Calculations on a substitutional nitrogen impurity (N_O) in amorphous In-Ga-Zn-O of composition In:Ga:Zn = 3:2:1 (at an O site originally bonded to Ga at 2.00 Å, In at 2.15 Å, In at 2.17 Å, In at 2.23 Å, Fermi level at the conduction band minimum, against ½N2 and ½O2) with DD-PBE0 (remark: a learned potential made the glass; not checked against measurements, and a related check on crystals missed; one site in one model) yield an energy of formation for charge state +1 of 6.20 eV and an energy of formation for charge state -1 of 3.91 eV.
Calculations on surface-bound CHCHCHCC on PtSi (011) in the b < a < c axis setting, Si-terminated with rev-vdW-DF2 (remark: this method missed its lab check; the surface itself rearranges) yield a ΔE$_{form}$ (ref. CH$_4$(g) and H$_2$(g)) of 6.84 eV.
With r2SCAN+rVV10//rev-vdW-DF2, we obtain for cyclo[C(CH2CH2)CH(O)CHCHCHCH] adsorbed on Ru(10-11) (remark: the same calculation in rev-vdW-DF2 missed its lab check) a ΔE$_f$ (vs. CH$_4$(g), H$_2$O(g), H$_2$(g)) of 6.20 eV.
Calculations on surface-bound RuH$_2$ on aluminum-terminated RuAl(100) with RPBE//rev-vdW-DF2 (remark: the same calculation in rev-vdW-DF2 missed its lab check) yield a formation energy with respect to solid Ru and gas-phase H$_2$ of -0.16 eV.
With HSE06, we obtain for near-interface oxygen vacancy in a-Hf$_{0.5}$Zr$_{0.5}$O$_2$/a-SiO$_2$ (5.6 Å into the amorphous Hf0.5Zr0.5O2 from interface 1, at a site bonded to 3 Zr, Fermi level at the VBM of amorphous Hf0.5Zr0.5O2, against O2 molecules) (remark: one site in one model; not converged with the cell's size; a lower structure may be missing; not checked against measurements) a formation energy for a defect charge of +2 of -2.46 eV.
With DD-PBE0, we obtain for self-trapped holes (a peroxide at charge +2) in amorphous In-Ga-Zn oxide (In:Ga:Zn = 1:4:1) (on atoms within a few Å of an O site at the top of the valence band, originally bonded to Ga at 1.80 Å, In at 2.07 Å, Zn at 2.09 Å, Fermi level at the conduction band minimum, against the perfect film) (remark: a learned potential made the glass; not checked against measurements, and a related check on crystals missed; a single hole may be bound too weakly; one site in one model; includes a lasting rearrangement of the glass) an energy of formation for charge state +1 of 3.29 eV.
Calculations on CCHC adsorbed on the Ni(111) surface with optB88-vdW//rev-vdW-DF2 (remark: the same calculation in rev-vdW-DF2 missed its lab check) yield a ΔE$_{form}$ (ref. CH$_4$(g) and H$_2$(g)) of 4.36 eV.
With optB88-vdW//rev-vdW-DF2, we obtain for surface-bound Ta((CH$_3$)$_3$CN) on TaSi$_2$ (10$\bar{1}$2), Si-terminated (remark: the same calculation in rev-vdW-DF2 missed its lab check) a ΔE$_{form}$ (ref. Ta(s), CH$_4$(g), NH$_3$(g), H$_2$(g)) of 1.73 eV.